{"compound": "Ti2Fe2Ir2InGa", "space_group": "P-4m2", "method": "DFT-r2SCAN", "calculated fundamental gap including spin–orbit effects [eV]": 0.00}
{"compound": "rhombohedral ordered TlBr₀.₂Cl₀.₈", "space_group": "R3̄m", "method": "DFT-HSE06", "calculated band-gap energy [eV]": 2.91}